According to r2SCAN+rVV10, the (11-20) surface of La6RhCo2 [P-31m] (13.9 Å film) has a near-Fermi-level density of states (DOS, window half-width ≈ 0.2 eV) of 0.986 states/eV per atom.
According to TM, the (110) YZrN₂ surface [P4/mmm, No. 123] (4.7 Å thin film) has a near-Fermi-level density of states (DOS, window half-width ≈ 0.2 eV) of 0.473 states/eV per atom.